DFT results

According to r2SCAN+rVV10, Rb4NaCe3Se8 (space group #166) has an electric field gradient Vzz at Na of 0.27 ×10²¹ V/m², a quadrupole asymmetry parameter for sodium of 0.00, a modulus of the sodium nuclear quadrupole coupling e²Qq/h of 0.680 MHz and a max. NQR freq. (Na) of 0.340 MHz.

At the r²SCAN level, Ca2MgGa3 (space group #8) shows an electric field gradient Vzz at Mg of 0.90 ×10²¹ V/m², a quadrupole asymmetry parameter for magnesium of 0.91, a modulus of the magnesium nuclear quadrupole coupling e²Qq/h of 4.35 MHz and a max. NQR freq. (Mg) of 1.17 MHz.

According to r²SCAN, Ti3Ag (space group P4/nmm) has an electric field gradient Vzz at Ag of -1.25 ×10²¹ V/m² and a quadrupole asymmetry parameter for silver of 0.00.

According to r²SCAN, Sr2LaSi4 (space group #71) has an electric field gradient Vzz at Sr of -0.84 ×10²¹ V/m², a quadrupole asymmetry parameter for strontium of 0.36, a modulus of the strontium nuclear quadrupole coupling e²Qq/h of 6.17 MHz, a max. NQR freq. (Sr) of 1.02 MHz, an electric field gradient Vzz at La of -2.86 ×10²¹ V/m² and a quadrupole asymmetry parameter for lanthanum of 0.66.

According to r²SCAN, tau-Mo2Co21B6 has an electric field gradient Vzz at Mo of 0.00 ×10²¹ V/m², an electric field gradient Vzz at B of 0.37 ×10²¹ V/m², a quadrupole asymmetry parameter for boron of 0.00, a modulus of the boron nuclear quadrupole coupling e²Qq/h of 0.362 MHz and a max. NQR freq. (B) of 0.181 MHz.

At the r²SCAN level, CoMnN2 (space group #122) shows an electric field gradient Vzz at Co of 0.96 ×10²¹ V/m², a quadrupole asymmetry parameter for cobalt of 0.00, a modulus of the cobalt nuclear quadrupole coupling e²Qq/h of 9.76 MHz, a max. NQR freq. (Co) of 2.09 MHz, an electric field gradient Vzz at Mn of -1.39 ×10²¹ V/m² and a quadrupole asymmetry parameter for manganese of 0.00.

According to r²SCAN, CaYPt2 (space group #38) has an electric field gradient Vzz at Ca of -0.19 ×10²¹ V/m², a quadrupole asymmetry parameter for calcium of 0.88, a modulus of the calcium nuclear quadrupole coupling e²Qq/h of 0.191 MHz, a max. NQR freq. (Ca) of 0.038 MHz, an electric field gradient Vzz at Y of -2.01 ×10²¹ V/m² and a quadrupole asymmetry parameter for yttrium of 0.33.

At the r²SCAN level, NbON (space group #43) shows an electric field gradient Vzz at Nb of -7.20 ×10²¹ V/m², a quadrupole asymmetry parameter for niobium of 0.46, a modulus of the niobium nuclear quadrupole coupling e²Qq/h of 55.7 MHz, a max. NQR freq. (Nb) of 9.12 MHz, an electric field gradient Vzz at O of -3.34 ×10²¹ V/m² and a quadrupole asymmetry parameter for oxygen of 0.67.

At the r²SCAN level, Tm3Pd4Ge4 (space group Immm) shows an electric field gradient Vzz at Pd of -4.53 ×10²¹ V/m², a quadrupole asymmetry parameter for palladium of 0.16, a modulus of the palladium nuclear quadrupole coupling e²Qq/h of 72.3 MHz and a max. NQR freq. (Pd) of 21.6 MHz.

At the r²SCAN level, eta-Mo3Fe3N shows an electric field gradient Vzz at Mo of 3.33 ×10²¹ V/m², a quadrupole asymmetry parameter for molybdenum of 0.71, a modulus of the molybdenum nuclear quadrupole coupling e²Qq/h of 1.77 MHz, a max. NQR freq. (Mo) of 0.491 MHz, an electric field gradient Vzz at N of 0.14 ×10²¹ V/m² and a quadrupole asymmetry parameter for nitrogen of 0.00.

According to r²SCAN, YNi3Cu2 (space group P6/mmm) has an electric field gradient Vzz at Y of 5.12 ×10²¹ V/m², a quadrupole asymmetry parameter for yttrium of 0.00, an electric field gradient Vzz at Ni of 3.48 ×10²¹ V/m², a quadrupole asymmetry parameter for nickel of 0.68, a modulus of the nickel nuclear quadrupole coupling e²Qq/h of 13.6 MHz and a max. NQR freq. (Ni) of 7.32 MHz.

At the r²SCAN level, La6Ru2In (space group #12) shows an electric field gradient Vzz at Ru of 14.8 ×10²¹ V/m², a quadrupole asymmetry parameter for ruthenium of 0.07, a modulus of the ruthenium nuclear quadrupole coupling e²Qq/h of 165 MHz, a max. NQR freq. (Ru) of 49.4 MHz, an electric field gradient Vzz at In of -3.78 ×10²¹ V/m² and a quadrupole asymmetry parameter for indium of 0.56.

According to r2SCAN+U, NiPd2F9 (space group #150) has an electric field gradient Vzz at Ni of -3.05 ×10²¹ V/m², a quadrupole asymmetry parameter for nickel of 0.33, a modulus of the nickel nuclear quadrupole coupling e²Qq/h of 11.9 MHz and a max. NQR freq. (Ni) of 6.08 MHz.

At the r²SCAN level, MgGa6Sn (space group #38) shows an electric field gradient Vzz at Mg of 0.12 ×10²¹ V/m², a quadrupole asymmetry parameter for magnesium of 0.45, a modulus of the magnesium nuclear quadrupole coupling e²Qq/h of 0.588 MHz, a max. NQR freq. (Mg) of 0.170 MHz, an electric field gradient Vzz at Sn of -7.02 ×10²¹ V/m² and a quadrupole asymmetry parameter for tin of 0.33.

According to r²SCAN, NbFeCoIr (space group #47) has an electric field gradient Vzz at Nb of 2.43 ×10²¹ V/m², a quadrupole asymmetry parameter for niobium of 0.53, a modulus of the niobium nuclear quadrupole coupling e²Qq/h of 18.8 MHz, a max. NQR freq. (Nb) of 3.06 MHz, an electric field gradient Vzz at Fe of 5.24 ×10²¹ V/m² and a quadrupole asymmetry parameter for iron of 0.66.

At the r2SCAN+U level, BaMg30CoO32 (space group #123) shows an electric field gradient Vzz at Ba of 1.96 ×10²¹ V/m², a quadrupole asymmetry parameter for barium of 0.66, a modulus of the barium nuclear quadrupole coupling e²Qq/h of 11.2 MHz, a max. NQR freq. (Ba) of 5.98 MHz, an electric field gradient Vzz at Co of 12.8 ×10²¹ V/m² and a quadrupole asymmetry parameter for cobalt of 0.24.